Simulation summary

Ag2S3 [Fdd2, #43], (1 0 0) surface plane, 12.0 Å thick layer | LDA (remark: doubtful: it includes the strain energy of another functional's geometry) | surface energy: 0.51 J/m²
BaSrPt [P3m1], (11-20) surface, 11.0 Å film | HSE06 (remark: doubtful: it includes the strain energy of another functional's geometry) | surface energy: 0.51 J/m²
Cs5AuBr4 [I4/mmm], (100) surface, 10.2 Å film | AM05 (remark: doubtful: it includes the strain energy of another functional's geometry) | surface energy: 0.17 J/m²
Cu2P [Fm-3m, #225], (1 1 1) surface plane, 15.6 Å thick layer | LDA (remark: doubtful: it includes the strain energy of another functional's geometry) | surface energy: 0.94 J/m²
InPd [P2_13, #198], (0 0 1) surface plane, 10.4 Å thick layer | HSE06 (remark: doubtful: it includes the strain energy of another functional's geometry) | surface energy: 0.95 J/m²
InZnHf4C2 [P-6m2, #187], (11-20) surface plane, 8.2 Å thick layer | HSE03 (remark: doubtful: it includes the strain energy of another functional's geometry) | surface energy: 2.20 J/m²
Ag6Pd2Mg [C2/m, #12], (0 0 1) surface plane, 6.0 Å thick layer | BLYP (remark: doubtful: it includes the strain energy of another functional's geometry) | surface energy: 0.65 J/m²
RhYMg [P-62m, #189], (10-10) surface plane, 6.3 Å thick layer | PET-OMAD-S (machine-learned potential) | surface energy: 1.25 J/m²
PtCaSi [P2_13, #198], (0 0 1) surface plane, 6.3 Å thick layer | SevenNet-0 (machine-learned potential) | surface energy: 0.97 J/m²
Hf4MoPd3 [P4/mmm], (110) surface, 6.9 Å film | r2SCAN | surface energy: 1.87 J/m²
CaVGe3 [P63/mmc], (11-20) surface, 6.1 Å film | r2SCAN (remark: doubtful: the cells may be in different spin or electronic states, so their differences needn't come from the stated change) | surface energy: 1.32 J/m²
SrHgO2 [R-3m], (11-20) surface, 11.5 Å film | SevenNet-l3i5 (machine-learned potential) | surface energy: 0.46 J/m²